First-principles data

## an isolated pair of neutral K and Sn atoms, lowest electronic state found, relative to the separate atoms
scalar-relativistic LDA results
remark: not checked against measurements
interaction energy (1.2 Å apart): 72.53 eV
interaction energy (1.3 Å apart): 49.82 eV
interaction energy (1.4 Å apart): 34.15 eV
interaction energy (1.5 Å apart): 23.40 eV
interaction energy (1.6 Å apart): 16.05 eV
interaction energy (1.8 Å apart): 7.554 eV

## second transition state in the aqueous cleavage of the Ge-N bond of Ge(OH)3-NH2 (a cluster model of the oxidised surface of a nitride of Ge) by acid hydrolysis with H3O⁺, 3 further explicit waters, etchant at 1 mol/L, associative path; at this point: H transfer
B3LYP-D4/C-PCM results
Ge-N distance (bond to the leaving group): 2.058 Å
magnitude of the imaginary frequency: 454 cm-1

## gas-phase reaction HfCpCl3 + Si(OH)2(OSiH3)2 → Hf(OSi(OH)(OSiH3)2)Cl3 + CpH, second reactant: a molecular model of a geminal silanol; surface modeled: silica
ωB97M-V//ωB97X-D3(BJ) results
remark: another of the model's groups binds in the highest saddle, which may lie too low
Eckart tunneling factor at the highest transition state (100 °C): 3.4
Eckart tunneling factor at the highest transition state (200 °C): 2.1
Eckart tunneling factor at the highest transition state (300 °C): 1.7
Eckart tunneling factor at the highest transition state (400 °C): 1.4

## an isolated pair of neutral N and Tc atoms, lowest electronic state found, classical scattering by the repulsive part of the potential, by centre-of-mass energy
scalar-relativistic r²SCAN results
remark: not checked against measurements
momentum-transfer cross section (at 100 eV): 2.38 Å²
momentum-transfer cross section (at 300 eV): 1.50 Å²
momentum-transfer cross section (at 1000 eV): 0.745 Å²
momentum-transfer cross section (at 3000 eV): 0.332 Å²

## wurtzite-structure Al0.67Sc0.33N containing 2.08 at.% magnesium and 2.08 at.% hafnium relative to total cations, fully relaxed, single Al30Sc16HfMgN48 SQS
HSE06 results
remark: not checked against measurements
lattice constant a: 3.281 Å
lattice constant c: 4.994 Å

## the reaction PhEt* → cyclo[C(CHCH3)CHCHCHCHCH]* + H* on Ru(0001), PhEt: ethylbenzene
rev-vdW-DF2 results
C-H distance in the transition state (breaking bond): 1.43 Å
magnitude of the transition state's imaginary frequency (rigid slab): 744 cm-1
net Bader charge on the adsorbate in the transition state: -0.41 e
zero-point correction to the forward barrier: -0.12 eV

## a-Al2O3 slab with 7.2 surface OH per nm², reaction OH* + Si(nBu)(OH)3 → C4H11O3Si* + H2O (Si(nBu)(OH)3 = butyltrihydroxysilane), 1.11 nm² of surface per supercell
ωB97M-V//r²SCAN+rVV10 results
remark: r2SCAN+rVV10 missed its lab check on barriers; one patch of a glass that a learned potential made; the slab has a lower form
activation barrier (from the adsorbed state): 0.70 eV
transition-state energy (relative to the separated reactants): -1.32 eV

## amorphous Al2O3 between TaN(001) electrodes with 4.8 more O per nm², added O atom (bonded to 4 Ta at 2.02 to 2.05 Å; 3.3 Å into the electrode from the electrode's outer plane) at interstitial O (3.3 Å into the electrode from the electrode's outer plane) in a stack
LAK ΔSCF on r²SCAN geometries results
remark: atoms' shifts narrowly missed their lab check; one small model of the interface; the stack has a lower, rebuilt form; includes a wider rearrangement of the stack
core-level O 1s binding energy (from the Fermi level, calibrated to one measured line): 531.15 eV

## bare Rh(111), F atom (bonded to 3 Rh of the surface; one of 2 alike) of reacted F2 (split into 2 × F (on Rh)), coverage 1.01 per nm²
RPBE ΔSCF on r²SCAN+rVV10 geometries results
remark: not checked against measurements; other products may be lower
core-level F 1s binding-energy shift (relative to F bonded to F in gaseous F2, after adding the adsorbate-free surface's work function): -8.97 eV

## Ni3Sb [Pmmn], r2SCAN structure, axes a < c < b
r²SCAN + Boltzmann transport with a constant mean free path results
remark: not checked against measurements
transverse orbital magnetoresistance Δρ/ρ (averaged over three axes, with field times mean free path at 100 T nm): 1.4 %
transverse orbital magnetoresistance Δρ/ρ (averaged over three axes, with field times mean free path at 1000 T nm): 33 %
longitudinal orbital magnetoresistance Δρ/ρ (averaged over three axes, with field times mean free path at 100 T nm): 0.90 %
longitudinal orbital magnetoresistance Δρ/ρ (averaged over three axes, with field times mean free path at 1000 T nm): 18 %

## gas-phase dissociative electron attachment e⁻ + HfH(iPr)3 → HfH(iPr)2⁻ + iPr
r²SCAN-D4//ωB97X-D3(BJ) results
remark: not checked against measurements
thermochemical threshold energy at 0 K: 2.61 eV

## the gas-phase dissociation BiPh3⁻ → BiPh2 + Ph⁻
ωB97M-V//ωB97X-D3(BJ) results
remark: not checked against measurements; the ion is at best metastable
dissociation energy at 0 K: 1.49 eV

## an isolated pair of neutral Pd and I atoms, lowest electronic state found, relative to the separate atoms
scalar-relativistic PBE0 results
remark: not checked against measurements
interaction energy (0.35 Å apart): 9088.7 eV
interaction energy (0.4 Å apart): 6296.9 eV
interaction energy (0.45 Å apart): 4564.1 eV
interaction energy (0.5 Å apart): 3394.6 eV
interaction energy (0.6 Å apart): 1929.1 eV
interaction energy (0.7 Å apart): 1114.9 eV

## monoclinic (P21/c) ZrO2 with Gd on 3.12% of the cation sites and Nb on 3.12% of the cation sites, stress-free, one quasi-random Zr30GdNbO64 cell
r2SCAN results
mean static permittivity (at fixed strain): 20.6
lowest principal static permittivity (at fixed strain): 16.8
middle principal static permittivity (at fixed strain): 21.6
highest principal static permittivity (at fixed strain): 23.4

## diamond-structure Si asymmetric tilt GB (Σ = 3, GB planes (33-1) and (1 1 13), tilt axis [1-10])
r2SCAN results
remark: not checked against measurements
grain boundary energy: 0.806 J/m²
excess volume per area: 0.11 Å

## [Fe(C2H4NO2)(H2O)4]⁺ cation in water, octahedral, quintet, ligand bound by 1 amine N and 1 carboxyl O; ligand, in any protonation state: glycinate
ωB97M-V/SMD//B3LYP-D4 with no outer waters results
Wiberg bond order from Fe to the ligand's carboxyl O: 0.23
Wiberg bond order from Fe to the ligand's amine N: 0.19
lowest Wiberg bond order from Fe to water: 0.14
highest Wiberg bond order from Fe to water: 0.15

## amorphous In2O3, O atom (bonded to 4 In at 2.12 to 2.26 Å), quenched sample no. 1, free of defects
HSE06 on r²SCAN geometries results
remark: such values missed their lab check; a learned potential made the glass
quadrupole coupling C_Q of ¹⁷O: 4.19 MHz

## C–Cd pair (neutral atoms, isolated), pair energy minus the sum of the isolated-atom energies, lowest state found
scalar-relativistic ωB97M-V results
remark: not checked against measurements
interaction energy (1 Å apart): 45.16 eV
interaction energy (1.1 Å apart): 29.01 eV
interaction energy (1.2 Å apart): 18.68 eV
interaction energy (1.3 Å apart): 11.89 eV
interaction energy (1.4 Å apart): 7.369 eV
interaction energy (1.5 Å apart): 4.340 eV

## HfF4(C2H4)(g) dissociating to HfF4(g) and C2H4(g)
B2GP-PLYP-D3(BJ)//ωB97X-D3(BJ) results
remark: not checked against measurements
bond dissociation energy at 0 K: 0.38 eV

## BaTiO3 (perovskite, 8 f.u. cell, 3 Sn in place of Ti), Cm structure, one quasi-random supercell, no external stress, pseudo-cubic axes a, b, c from shortest to longest
PBEsol results
remark: the same calculation in r2SCAN+rVV10 missed its lab check; the cell is polar, so this may be a frozen ferroelectric's response
soft-mode frequency along a: 141 cm-1
soft-mode frequency along b: 245 cm-1
soft-mode frequency along c: 245 cm-1
soft-mode share of the ionic permittivity along a: 0.14
soft-mode share of the ionic permittivity along b: 0.23
soft-mode share of the ionic permittivity along c: 0.23

## the reaction NHN* → NH* + N* on N-terminated ε-TaN(10-11)
rev-vdW-DF2 results
remark: this method missed its lab check
activation barrier from the adsorbed reactant: 0.81 eV

## a-SiO2 slab with 4.1 surface OH per nm², reaction O-H* + Si2Cl6 → O-Si(SiCl3)Cl2* + HCl, 1.45 nm² of surface per supercell
HSE06-D3(BJ)//r²SCAN+rVV10 results
remark: r2SCAN+rVV10 missed its lab check on barriers; one patch of a glass that a learned potential made; the saddle may be that of another motion; the slab has a lower form
activation barrier (from the adsorbed state): 0.92 eV
transition-state energy (relative to the separated reactants): -0.05 eV

## amorphous gallium-zinc oxide (1:1 Ga:Zn), Zn atom (bonded to 4 O at 1.95 to 2.08 Å) (the lower in coupling of 2 such), quenched sample no. 2, free of defects
r²SCAN with semicore states results
remark: such values missed their lab check; a learned potential made the glass; the sign means little, as η is near 1
quadrupole coupling C_Q of ⁶⁷Zn: -22.7 MHz

## tetragonal tungsten disilicide (WSi2) [I4/mmm, #139], carbon atoms randomly occupying silicon lattice sites, defect-to-lattice-site ratio 5.8:100, corresponding to 9% of the silicon positions
PBEsol results
remark: many defects may have changed form on relaxing; some light atoms bonded to each other
shortest distance from C to the nearest C: 1.41 Å
shortest distance from C to the nearest W: 2.16 Å
shortest distance from C to the nearest Si: 1.93 Å
shortest distance from W to the nearest W: 2.96 Å
shortest distance from W to the nearest Si: 2.44 Å
shortest distance from Si to the nearest Si: 2.50 Å

## gaseous WH2F2⁻, quartet, anion of: difluorodihydridotungsten
B2GP-PLYP-D3(BJ)//ωB97X-D3(BJ) results
remark: a ground state's spin is unsure
electronic energy of the doublet relative to the quartet: 0.10 eV

## gas-phase dissociative ionization e⁻ + EtOH → C2H5⁺ + OH + 2 e⁻, parent molecule: ethanol
ωB97M-V//ωB97X-D3(BJ) results
thermochemical threshold energy at 0 K: 11.96 eV

## A-lanthana, V_La, defect charge 0, electron spin 1/2, point symmetry ~C1
DD-PBE0 on HSE06 geometries results
remark: a lower, rearranged state exists; the state is in doubt
net spin on all the La atoms: 0.00 electrons
net spin on all the O atoms: 1.00 electrons

## porous methylated silica glass (SiCOH) containing two CH3 groups per three Si (modeled by Si27C18O45H54), reaction Si-O + HBr → Si-Br + H-O of one molecule with one Si-O bond, single typical site, bond length 1.62 Å, target Si coordination: 4 O, leaving O coordination: 2 Si, bond angle at O: 141°, molecule alongside but not yet reacted
r²SCAN+rVV10 results
remark: the glass is a bond-switching model
Bader charge of the attacked Si: 3.27 e
Bader charge of the leaving O: -1.64 e
Bader charge of the molecule's Br: -0.25 e
Bader charge of the transferred H: 0.22 e

## SiH3SiH2SiH2 adsorbed on Si-terminated CoSi2(111) precovered with 16.1 Si per nm², 1.12 nm² cell
r²SCAN+rVV10//rev-vdW-DF2 results
remark: the same calculation in rev-vdW-DF2 missed its lab check on clean surfaces
formation energy (against SiH4(g) and H2(g)): -0.93 eV

## H-covered AlN(0001) with a 2×2 N-adatom reconstruction, reaction GaCH3(g) → GaCH3* (adsorption of a growth species), slab model with a 1.00 nm² lateral cell
ωB97M-V//r²SCAN+rVV10 results
remark: not checked against measurements; includes a rearrangement of the surface; other bonds change too
adsorption energy (negative if bound): -1.83 eV

## the reaction SiH2OH* → SiH2* + OH* on W(110)
rev-vdW-DF2 results
remark: this method missed its lab check
activation barrier from the adsorbed reactant: 0.58 eV

## amorphous gallium-zinc oxide (1:5 Ga:Zn), Zn atom (neighbours O at 1.94, 1.94 and 1.96 Å; nearest metal Zn at 2.94 Å; 2.03 Å from the defect) at an O vacancy (charge +1; the missing O was bonded to 4 Zn; nearest metals Zn at 1.5 Å, Zn at 2.0 Å, Zn at 2.0 Å, Zn at 2.9 Å and Zn at 3.5 Å)
r2SCAN results
remark: a learned potential made the glass; this form is never the stable one in HSE06
net s spin on the atom (in its PAW sphere): 0.020 electrons
net p spin on the atom (in its PAW sphere): 0.028 electrons
net d spin on the atom (in its PAW sphere): 0.009 electrons